Simulation summary

Task: estimate the DFT (r2SCAN) result for a monoclinic lanthanum vanadate(011) slab.
Answer: specific surface energy 0.53 J/m2

Q: What does DFT (r2SCAN) give for an intermetallic Co5Ir3(010) slab (C2/c, #15)?
A: The specific surface energy is 2.31 J/m2.

Task: estimate the r²SCAN+rVV10 result for an intermetallic Li2AgSn2(116) slab (I4_1/amd, #141).
Answer: specific surface energy 0.85 J/m2

Q: What does DFT (r2SCAN) give for the (10-2) face of tin telluride SnTe5 (P2/m, #10) (remark: perhaps lowered by a distortion)?
A: The specific surface energy is 0.13 J/m2.

Task: estimate the DFT (r2SCAN) result for an intermetallic Mg2Au(102) slab (Pnma, #62).
Answer: specific surface energy 0.93 J/m2

Task: estimate the DFT (r2SCAN) result for the (100) face of calcium platinum silicide CaPtSi3 (I4mm, #107).
Answer: specific surface energy 0.99 J/m2

Q: What does DFT (r2SCAN) give for the (103) face of thallium silver telluride TlAgTe2 (P4/nmm, #129)?
A: The specific surface energy is 0.23 J/m2.

Task: estimate the DFT (r2SCAN) result for the (001) surface of beta-GaO(OH) (Pmn21) (remark: may be polar).
Answer: specific surface energy 0.94 J/m2

Q: What does DFT (r2SCAN) give for the (001) surface of Li2PbO3 (C2/c)?
A: The specific surface energy is 0.70 J/m2.

Q: What does DFT (r2SCAN) give for the (10-10) face of lanthanum silver tin sulfide La3AgSnS7 (P6_3, #173)?
A: The specific surface energy is 0.60 J/m2.

Q: What does r²SCAN+rVV10 give for an intermetallic LaAg2Bi2(111) slab (Cmcm, #63)?
A: The specific surface energy is 0.92 J/m2.

Q: What does r²SCAN+rVV10 give for the (010) surface of Ag4SnSe5 (P-1)?
A: The specific surface energy is 0.39 J/m2.

Task: estimate the DFT (r2SCAN) result for an intermetallic Nb3Tc(102) slab (P4/mmm, #123).
Answer: specific surface energy 2.59 J/m2

Task: estimate the DFT (r2SCAN) result for the (131) face of hafnium iridium nitride Hf3IrN (Cmcm, #63).
Answer: specific surface energy 2.16 J/m2

Task: estimate the DFT (r2SCAN) result for a ThRuSiN(001) slab (P4/nmm, #129).
Answer: specific surface energy 1.14 J/m2

Task: estimate the DFT (r2SCAN) result for the (11-21) surface of LaPt2Al3 (P6/mmm).
Answer: specific surface energy 1.42 J/m2

Q: What does DFT (LDA) give for the (0001) face of nickel telluride Ni2Te (P-3m1, #164) (no spin)?
A: The specific surface energy is 0.15 J/m2.

Task: estimate the DFT (r2SCAN) result for an intermetallic LaPdIn2(021) slab (Cmcm, #63).
Answer: specific surface energy 0.88 J/m2

Q: What does DFT (r2SCAN) give for a Fe2P-type Pt2Ge(10-11) slab (P-62m, #189)?
A: The specific surface energy is 1.29 J/m2.

Q: What does r²SCAN+D4 give for an AuGeTe(01-12) slab (P-3m1, #164) (remark: perhaps lowered by a distortion)?
A: The specific surface energy is 0.07 J/m2.

Q: What does r²SCAN+rVV10 give for a ferroelectric LN(11-23) slab?
A: The specific surface energy is 1.40 J/m2.

Q: What does DFT (r2SCAN) give for the (211) surface of YNi2 (Fd-3m) (no spin)?
A: The specific surface energy is 1.69 J/m2.

Task: estimate the DFT (PBEsol) result for a Ti2SiC MAX phase(10-12) slab.
Answer: specific surface energy 2.57 J/m2

Task: estimate the r²SCAN+rVV10 result for the (11-2) surface of Cu2CdSiTeSe3 (Cm).
Answer: specific surface energy 0.56 J/m2